Computed values

crystal	case	theory	remark	result
180° wall between polar domains on the (213̄0) plane of wurtzite GaN	at -2% biaxial strain transverse to the polar axis, IDB* domain wall, kink-to-kink distance 2½ cells, step carried by the kinks already present	DFT (r2SCAN)	not checked against measurements	areal energy density of the domain wall 412 mJ/m²; areal energy barrier for rigid domain-wall motion by one step 244.3 mJ/m²; polarization difference across the domain wall 283.6 μC cm⁻²
(010) 180° DW in polar Pca21-phase Hf₀.₉₆₄Si₀.₀₃₆O₂	Pbca-type wall with reversal of the tetragonal pattern, polar layer facing polar layer, one random supercell of 168 sites	HSE06 on r2SCAN+rVV10 geometries	not checked against measurements; a lower form on the path isn't counted	areal energy density of the domain wall 8 mJ/m²
(010) 180° DW in polar Pca21-phase Hf₀.₇₅₀Ce₀.₂₅₀O₂	Pbca-type wall with reversal of the tetragonal pattern, polar layer facing polar layer, one random supercell of 168 sites	HSE06 on r2SCAN+rVV10 geometries	not checked against measurements	areal energy density of the domain wall 12 mJ/m²; mean barrier for the wall to move one step, held flat (with oxygen crossing the cation plane) 387 mJ/m²
the 180° domain wall on (11-20) in wurtzite BeO	the armchair inversion boundary, at -4% biaxial strain across the polar axis	DFT-PBEsol	not checked against measurements	areal energy density of the domain wall 309.8 mJ/m²; areal energy barrier for rigid domain-wall motion by one step 374.6 mJ/m²; polarization difference across the domain wall 275.1 μC cm⁻²
(100) 180° DW in polar Pca21-phase Hf₀.₅Zr₀.₅O₂	with the tetragonal pattern kept and the polar layers in register, cations ordered in planes that alternate along c	LDA on r2SCAN+rVV10 geometries	not checked against measurements; the cell's two walls differ	areal energy density of the domain wall 243.2 mJ/m²; rigid-wall hopping barrier for one step, O staying in its cation tetrahedron 106.3 mJ/m²
(100) 180° DW in polar Pca21-phase ZrO₂	no reversal of the tetragonal pattern, no shift of the polar layers, a strained 0% and b strained -3% in the plane normal to the polar axis	r2SCAN+rVV10	not checked against measurements	areal energy density of the domain wall 307.2 mJ/m²; rigid-wall hopping barrier for one step, O staying in its cation tetrahedron 66.9 mJ/m²; intrinsic coercive field for rigid wall motion at 0 K, with O atoms staying within their cation tetrahedra 5.7 MV/cm; ΔP across the domain wall with O confined to its cation tetrahedron 120.8 μC cm⁻²; interfacial expansion normal to the DW 1 pm
180-degree domain wall on (101̄0) in R3c-phase LiNbO₃	X-oriented 180° domain wall, biaxially strained by -1% transverse to the polar axis	DFT-PBEsol	not checked against measurements	areal energy density of the domain wall 168.1 mJ/m²; areal energy barrier for rigid domain-wall motion by one step 22.4 mJ/m²; polarization difference across the domain wall 164.2 μC cm⁻²
180° wall between polar domains on the (314̄0) plane of wurtzite AlP	IDB*, kink density 1 per 3.5 cells, wall displacement via kink migration	r2SCAN+rVV10	not checked against measurements	areal energy density of the domain wall 238.9 mJ/m²; areal energy barrier for rigid domain-wall motion by one step 120.9 mJ/m²; critical field for barrierless motion of the entire domain wall at 0 K 32 MV/cm; polarization difference across the domain wall 184.6 μC cm⁻²
180° wall between polar domains on the (213̄0) plane of wurtzite Al₀.₉₁₇Y₀.₀₈₃N	kinked IDB*, kink spacing 2½ cells, migrating by kink motion, single random configuration of 216 sites	r2SCAN on r2SCAN+rVV10 geometries	not checked against measurements	areal energy density of the domain wall 257 mJ/m²
180° wall between polar domains on the (112̄0) plane of wurtzite Zn₀.₅₈₃Mg₀.₄₁₇O	armchair polarity-inversion boundary, single sample of random alloy occupancy over 240 sites	r2SCAN+rVV10	not checked against measurements	areal energy density of the domain wall 192 mJ/m²; average barrier to domain-wall displacement by one step with the wall constrained to stay planar 129 mJ/m²
180° wall between polar domains on the (112̄0) plane of wurtzite ZnO	armchair IDB, +2% biaxial strain in the c-plane	LDA on r2SCAN+rVV10 geometries	not checked against measurements	areal energy density of the domain wall 186.9 mJ/m²; areal energy barrier for rigid domain-wall motion by one step 108.4 mJ/m²
(100) 180° DW in polar Pca21-phase HfO₂	with the tetragonal pattern reversed and the polar layers in register, strained across the polar axis by 0% along a and +1.5% along b	HSE06 on r2SCAN+rVV10 geometries	not checked against measurements	areal energy density of the domain wall 343.7 mJ/m²; barrier for the whole wall to move one step with oxygen crossing the cation plane 28.8 mJ/m²
180° wall between polar domains on the (101̄0) plane of wurtzite Al₀.₅₈₃Ga₀.₄₁₇N	inversion boundary IDB* with zigzag structure, one sample of random alloy disorder on 216 sites	r2SCAN on r2SCAN+rVV10 geometries	not checked against measurements	areal energy density of the domain wall 288 mJ/m²; average barrier to domain-wall displacement by one step with the wall constrained to stay planar 566 mJ/m²
(010) 180° DW in polar Pca21-phase Hf₀.₇₅Zr₀.₂₅O₂	with the tetragonal pattern kept and the polar layers in register, cations ordered with one Zr in each 12-atom cell	r2SCAN+rVV10	not checked against measurements	areal energy density of the domain wall 394.9 mJ/m²; rigid-wall hopping barrier for one step, O staying in its cation tetrahedron 63.8 mJ/m²; intrinsic coercive field for rigid wall motion at 0 K, with O atoms staying within their cation tetrahedra 4.1 MV/cm; ΔP across the domain wall with O confined to its cation tetrahedron 108.0 μC cm⁻²; interfacial expansion normal to the DW 9 pm
180° wall between polar domains on the (213̄0) plane of wurtzite Al₀.₉₁₇Sc₀.₀₈₃N	kinked IDB*, kink spacing 2½ cells, migrating by kink motion, single random configuration of 216 sites	r2SCAN on r2SCAN+rVV10 geometries	not checked against measurements	areal energy density of the domain wall 247 mJ/m²
180° wall between polar domains on the (213̄0) plane of wurtzite InN	at -4% biaxial strain transverse to the polar axis, IDB* domain wall, kink-to-kink distance 2½ cells, step carried by the kinks already present	DFT (r2SCAN)	not checked against measurements; one structure has almost no gap	areal energy density of the domain wall 293.1 mJ/m²; areal energy barrier for rigid domain-wall motion by one step 211.1 mJ/m²
the 180° domain wall on (010) in polar orthorhombic (Pca21) Hf0.875Ce0.125O2	with the tetragonal pattern reversed and the polar layers in register, which is locally Pbca, one random arrangement of 168 sites	r2SCAN+rVV10	not checked against measurements	areal energy density of the domain wall -42 mJ/m²; mean barrier for the wall to move one step, held flat (with oxygen crossing the cation plane) 288 mJ/m²
(010) 180° DW in polar Pca21-phase Hf₀.₉₂₉Y₀.₀₃₆Nb₀.₀₃₆O₂	Pbca-type wall with reversal of the tetragonal pattern, polar layer facing polar layer, one random supercell of 168 sites	r2SCAN on r2SCAN+rVV10 geometries	not checked against measurements	areal energy density of the domain wall -35 mJ/m²
180° wall between polar domains on the (314̄0) plane of wurtzite AlN	at +1% biaxial strain transverse to the polar axis, IDB* domain wall, kink-to-kink distance 3½ cells, step carried by the kinks already present	LDA on r2SCAN+rVV10 geometries	not checked against measurements	areal energy density of the domain wall 280.3 mJ/m²; areal energy barrier for rigid domain-wall motion by one step 126.5 mJ/m²
the 180° domain wall on (11-20) in wurtzite CdS	the armchair inversion boundary, at -3% biaxial strain across the polar axis	LDA on r2SCAN+rVV10 geometries	not checked against measurements	areal energy density of the domain wall 177 mJ/m²; areal energy barrier for rigid domain-wall motion by one step 150.9 mJ/m²
180° wall between polar domains on the (213̄0) plane of wurtzite CuBr	IDB*, kink density 1 per 2.5 cells, wall displacement via kink migration	LDA on r2SCAN+rVV10 geometries	not checked against measurements; the cell's two walls may interact	areal energy density of the domain wall 18.2 mJ/m²; areal energy barrier for rigid domain-wall motion by one step 56.6 mJ/m²
the 180° domain wall on (11-20) in wurtzite Ga0.625Sc0.375N	the armchair inversion boundary, one random arrangement of 240 sites	PBEsol on r2SCAN+rVV10 geometries	not checked against measurements	areal energy density of the domain wall 220 mJ/m²; average barrier to domain-wall displacement by one step with the wall constrained to stay planar 144 mJ/m²
180° wall between polar domains on the (112̄0) plane of wurtzite Zn₀.₉₁₇Be₀.₀₈₃O	armchair polarity-inversion boundary, single sample of random alloy occupancy over 240 sites	PBEsol on r2SCAN+rVV10 geometries	not checked against measurements	areal energy density of the domain wall 194 mJ/m²; average barrier to domain-wall displacement by one step with the wall constrained to stay planar 137 mJ/m²
(010) 180° DW in polar Pca21-phase Zr₀.₉₄₄Ti₀.₀₅₆O₂	wall without reversal of the tetragonal pattern, polar layer facing polar layer, one random supercell of 216 sites	HSE06 on r2SCAN+rVV10 geometries	not checked against measurements; the walls aren't all flat	areal energy density of the domain wall 210 mJ/m²
180° wall between polar domains on the (101̄0) plane of wurtzite Al₀.₈₃₃Zn₀.₀₈₃Hf₀.₀₈₃N	inversion boundary IDB* with zigzag structure, one sample of random alloy disorder on 216 sites	r2SCAN on r2SCAN+rVV10 geometries	not checked against measurements	areal energy density of the domain wall 207 mJ/m²; average barrier to domain-wall displacement by one step with the wall constrained to stay planar 364 mJ/m²
(010) 180° DW in polar Pca21-phase Zr₀.₉₂₉Si₀.₀₇₁O₂	Pbca-type wall with reversal of the tetragonal pattern, polar layer facing polar layer, one random supercell of 168 sites	LDA on r2SCAN+rVV10 geometries	not checked against measurements	areal energy density of the domain wall 12 mJ/m²
the 180° domain wall on (11-20) in wurtzite Zn0.917Cd0.083O	the armchair inversion boundary, one random arrangement of 240 sites	r2SCAN+rVV10	not checked against measurements	areal energy density of the domain wall 202 mJ/m²; average barrier to domain-wall displacement by one step with the wall constrained to stay planar 131 mJ/m²
(010) 180° DW in polar Pca21-phase Hf₀.₈₇₅Ti₀.₁₂₅O₂	wall without reversal of the tetragonal pattern, polar layer facing polar layer, one random supercell of 216 sites	PBEsol on r2SCAN+rVV10 geometries	not checked against measurements	areal energy density of the domain wall 286 mJ/m²; mean barrier for the wall to move one step, held flat (with oxygen staying in its cation tetrahedron) 87 mJ/m²
(010) 180° DW in polar Pca21-phase Zr₀.₉₈₆Si₀.₀₁₄O₂	wall without reversal of the tetragonal pattern, polar layer facing polar layer, one random supercell of 216 sites	LDA on r2SCAN+rVV10 geometries	not checked against measurements; a lower form on the path isn't counted	areal energy density of the domain wall 245 mJ/m²
180° wall between polar domains on the (101̄0) plane of wurtzite Zn₀.₉₁₇Ca₀.₀₈₃O	inversion boundary IDB* with zigzag structure, one sample of random alloy disorder on 216 sites	HSE06 on r2SCAN+rVV10 geometries	not checked against measurements	areal energy density of the domain wall 115 mJ/m²; average barrier to domain-wall displacement by one step with the wall constrained to stay planar 225 mJ/m²
180° wall between polar domains on the (112̄0) plane of wurtzite Al₀.₃₃₃Ga₀.₆₆₇N	armchair polarity-inversion boundary, single sample of random alloy occupancy over 240 sites	PBEsol on r2SCAN+rVV10 geometries	not checked against measurements	areal energy density of the domain wall 346 mJ/m²; average barrier to domain-wall displacement by one step with the wall constrained to stay planar 319 mJ/m²
the 180° domain wall on (100) in tetragonal PbTiO3	at +2% biaxial strain across the polar axis	DFT (r2SCAN)	not checked against measurements; the cell's two walls may interact	areal energy density of the domain wall 232.1 mJ/m²; areal energy barrier for rigid domain-wall motion by one step 162.3 mJ/m²